DFT results

crystal & symmetry & case & functional & remark & result \\
\hline
monoclinic Hf$_{2}$ZrNbO$_{8}$ & P2, monoclinic & - & DFT-PBE & - & formation energy per atom -3.23 eV atom⁻¹ \\
Ta4SnSe10 & R3m & +2.4% biaxial strain in the (0001) plane & DFT (LDA) & doubtful & average DOS within approximately ±0.4 eV of the Fermi level 0.645 states/eV per atom \\